Computed values

Formula & Space group & Method & Result \\
\hline
WCoPt₂ & I4/mmm, #139 & DFT-r2SCAN & magnetic moment 0.00 Bohr magnetons per atom \\
Sr₂RhPdAl₆ & R3̄m, #166 & DFT-r2SCAN & electric field gradient Vzz at Sr -5.61 ×10²¹ V/m²; quadrupole asymmetry parameter for strontium 0.00; abs(CQ) for Sr 41.4 MHz; frequency of the uppermost Sr NQR line 6.90 MHz; electric field gradient Vzz at Rh 2.15 ×10²¹ V/m²; quadrupole asymmetry parameter for rhodium 0.00 \\
C₂₆H₃₄N₈NiO₆S₂ & P1̄, #2 & r2SCAN+rVV10 shifted to the HSE06 gap & n(0) 1.82; high-frequency relative permittivity 3.31; n(589 nm) 1.91; zero-frequency electronic birefringence Δn(0) 0.535; birefringence (λ = 589 nm) 0.686; E_onset (direct absorption, α = 1/μm) 2.85 eV \\
Zr2ON2 & C2/m & DFT-r2SCAN & mean atoms-in-molecules (AIM) basin volume for Zr 11.0 Å3; mean atoms-in-molecules (AIM) basin volume for O 16.3 Å3; mean atoms-in-molecules (AIM) basin volume for N 15.9 Å3 \\